SCAN run on ZrRuBi (P6̄2m), at a pressure of 8 GPa finished: electronic DOS in a window of about ±0.2 eV centered on the Fermi energy = 0.592 states/eV per atom
r2SCAN+rVV10 run on Hf₃Zr₄Ge (Pmm2) finished: electronic DOS in a window of about ±0.2 eV centered on the Fermi energy = 0.892 states/eV per atom